Calculated properties

Within HSE06 (on a learned potential's structures, which DFT didn't relax again where its forces were small, with any size correction from that potential's own relaxations, and in HSE06's lattice), Ca2Ta2O7 (Imma) is found to have a migration barrier for interstitial Cu along the easiest path, by HSE06 of 0.774 eV.

Within a search for hops corrected in HSE06 (with a learned potential, which alone relaxed some or all structures), Cd3SiO5 (P4/nmm) is found to have a migration barrier for interstitial Cu along the easiest path, by HSE06 of 0.51 eV.

GaAlN2 (Pna21) (ion: Cu, by: interstitial, directions: 1) was studied in HSE06 (on a learned potential's structures, which DFT didn't relax again where its forces were small, with any size correction from that potential's own relaxations, and in HSE06's lattice), where its migration barrier for interstitial Cu along the easiest path, by HSE06 equals 0.656 eV.

Within HSE06 (on a learned potential's structures, which DFT didn't relax again where its forces were small, with any size correction from that potential's own relaxations, and in HSE06's lattice), TaNbO4 (I41/a) (ion: Cu, by: interstitial, directions: 1) is found to have a migration barrier for interstitial Cu along the easiest path, by HSE06 of 0.229 eV.

cubic In2Ge2O7 (ion: Cu, by: interstitial, directions: 1) was studied in a search for hops corrected in HSE06 (with a learned potential, which alone relaxed some or all structures) (remark: here with no correction for the supercell's size), where its migration barrier for interstitial Cu along the easiest path, by HSE06 equals 1.476 eV.

the strontium terbium oxide SrTb2O4 (Pnma) (ion: Cu, by: interstitial, directions: 1) was studied in a search for hops corrected in HSE06 (with a learned potential, which alone relaxed some or all structures), where its migration barrier for interstitial Cu along the easiest path, by HSE06 equals 0.827 eV.

Within a search for hops corrected in HSE06 (with a learned potential, which alone relaxed some or all structures), RaSi4O9 (P321) is found to have a migration barrier for interstitial Cu along the easiest path, by HSE06 of 1.531 eV.

AgBC4N4 (P-43m) was studied in a search for hops corrected in HSE06 (with a learned potential, which alone relaxed some or all structures) (remark: here with no correction for the supercell's size), where its migration barrier for interstitial Cu along the easiest path, by HSE06 equals 0.237 eV.

Within HSE06 (on a learned potential's structures, which DFT didn't relax again where its forces were small, with any size correction from that potential's own relaxations, and in HSE06's lattice), the manganese chromium oxide Mn2CrO5 (P-1) (remark: here with no correction for the supercell's size) is found to have a migration barrier for interstitial Cu along the easiest path, by HSE06 of 0.565 eV.

Within HSE06 (on a learned potential's structures, which DFT didn't relax again where its forces were small, with any size correction from that potential's own relaxations, and in HSE06's lattice), the zinc vanadium oxide ZnV2O6 (C2/m) (remark: here with no correction for the supercell's size) is found to have a migration barrier for interstitial Cu along the easiest path, by HSE06 of 0.355 eV.

Ni2GeO4 (Fd-3m) was studied in HSE06 (on a learned potential's structures, which DFT didn't relax again where its forces were small, with any size correction from that potential's own relaxations, and in HSE06's lattice), where its migration barrier for interstitial Cu along the easiest path, by HSE06 equals 0.221 eV.

orthorhombic MnLiO2 was studied in HSE06 (on a learned potential's structures, which DFT didn't relax again where its forces were small, with any size correction from that potential's own relaxations, and in HSE06's lattice), where its migration barrier for interstitial Cu along the easiest path, by HSE06 equals 0.101 eV.

Within HSE06 (on a learned potential's structures, which DFT didn't relax again where its forces were small, with any size correction from that potential's own relaxations, and in HSE06's lattice), the scandium vanadium oxide ScVO4 (Cmcm) (ion: Cu, by: interstitial, directions: 1) is found to have a migration barrier for interstitial Cu along the easiest path, by HSE06 of 1.411 eV.

the lithium cobalt tin oxide Li2CoSnO4 (P2/m) was studied in HSE06 (on a learned potential's structures, which DFT didn't relax again where its forces were small, with any size correction from that potential's own relaxations, and in HSE06's lattice) (remark: here with no correction for the supercell's size), where its migration barrier for interstitial Cu along the easiest path, by HSE06 equals 0.735 eV.

InBiTeO6 (P-31c) was studied in a search for hops corrected in HSE06 (with a learned potential, which alone relaxed some or all structures) (remark: here with no correction for the supercell's size), where its migration barrier for interstitial Cu along the easiest path, by HSE06 equals 0.153 eV.

wolframite-type WNiO4 was studied in a search for hops corrected in HSE06 (with a learned potential, which alone relaxed some or all structures), where its migration barrier for interstitial Cu along the easiest path, by HSE06 equals 0.307 eV.